DFT results

With r²SCAN, we obtain for triclinic Te₃SO₁₂ (space group #2) a shear modulus of 46 GPa and a tensile modulus of 103 GPa.
With r²SCAN, we obtain for tetragonal CsTa₉GaTe₄ (space group #123) a shear modulus of 30 GPa and a tensile modulus of 76 GPa.
Calculations on hexagonal CaInPTe (space group #186) with r²SCAN+rVV10 yield a shear modulus of 20 GPa and a tensile modulus of 53 GPa.
With r²SCAN, we obtain for monoclinic ScTa₅C₆ (space group #12) a shear modulus of 229 GPa and a tensile modulus of 551 GPa.